Simulation summary

In-Ga-Zn oxide (amorphous, 1:4:1 metal atomic ratio), O atom (bonded to 3 Ga and 1 Zn; to 3 Ga without the defect; 3.38 Å from the defect) at an O vacancy (charge 0; the missing O was bonded to 1 In and 2 Ga; nearest metals In at 1.1 Å, Ga at 1.5 Å, Ga at 3.2 Å, Ga at 3.3 Å and Ga at 3.4 Å) by DFT-r2SCAN (remark: such values missed their lab check; a learned potential made the glass; includes a lasting rearrangement of the glass) => quadrupole coupling C_Q of ¹⁷O -2.47 MHz, field-gradient asymmetry η 0.54
gaseous SiF3(StBu) by PBE0-D3(BJ) => Si-F distance (centre to ligand) 1.580 Å, Si-S distance (centre to ligand) 2.079 Å, intrinsic atomic orbital charge on the central Si 1.79 e, Bader charge on the central Si 3.19 e
nitrogen as an impurity at the asymmetrical 52.2° (3 4̄ 0)//(2 1̄1 10) boundary (Σ = 75) in NiAl with the CsCl structure, lowest arrangement found, 3.25 solute atoms per nm² by PBEsol + Landauer transport (remark: the same calculation in r2SCAN missed its lab check on pure metals' clean boundaries; may depend on the cell's size; may not be converged) => specific resistance 0.953 fΩ m², mean electron reflection probability (incident from the (3 -4 0) grain) 49.4 %, mean electron reflection probability (incident from the (2 -11 10) grain) 49.8 %, Landauer conductance per area 0.5208 ×10¹⁵ S/m²
wurtzite AlN alloyed with Mg and Zr at 16.7% and 16.7% of the cation sites, respectively, stress-free, Al₃₂Mg₈Zr₈N₄₈ SQS supercell, one configuration by r2SCAN+rVV10 => static permittivity perpendicular to c (at fixed strain) 9.45, static permittivity along c (at fixed strain) 12.79